compound & symmetry & case & theory & remark & result \\
\hline
bare Ru(0001) & - & reaction Hf(NMe2)4 → C8H23HfN4* + H* (by C-H scission; Hf(NMe2)4 = tetrakis(dimethylamido)hafnium) at a full inhibitor layer of acetic acid (bound by AcOH → C2H3O2* + ½ H2; 7.6 per nm²), less one molecule per cell,, 1.57 nm² cell, gas at 10 Pa & transition-state theory on optB88-vdW//r²SCAN+rVV10 & not checked against measurements; a product has no bond to the surface, and might desorb; an unconfirmed saddle; assumes that the H is carried off; with estimated vibrations & log10(r$_{net}$ / s⁻¹) per site at 150 °C, competing reactions neglected -9.1; log10(r$_{net}$ / s⁻¹) per site at 250 °C, competing reactions neglected -8.6; log10(r$_{net}$ / s⁻¹) per site at 350 °C, competing reactions neglected -8.3 \\
isolated Cl⁰–Fe⁰ atom pair & - & lowest-energy electronic solution found, classical scattering integral over the repulsive part of the pair potential, energy as E$_{CM}$ & scalar-relativistic CCSD(T) & not checked against measurements; less sure, as one determinant describes the pair poorly & MTCS at 100 eV 3.00 Å²; MTCS at 300 eV 1.79 Å²; MTCS at 1000 eV 0.928 Å²; MTCS at 3000 eV 0.435 Å² \\
the aqueous cleavage of the Si-O bond of Si(OH)2-O in the ring Si(OH)2O(Si(OH)2O) (a cluster model of strained SiO2) by HF & - & 3 further explicit waters, etchant at 1 mol/L, associative path & ωB97M-V/SMD//B3LYP-D4 & this method missed its lab check; in ωB97M-V/SMD it lies below a neighboring minimum, so is no barrier from that side & Gibbs free energy ΔG at 25 °C of the second transition state, in which the Si–O bond breaks and H is transferred, referenced to infinitely separated reactants -27.5 kJ mol⁻¹ \\
Cd & P6$_{3}$/mmc & slip by 1/3[2-1-10] on the (0001) plane & DFT-r2SCAN & - & length of the slip vector, b 2.962 Å \\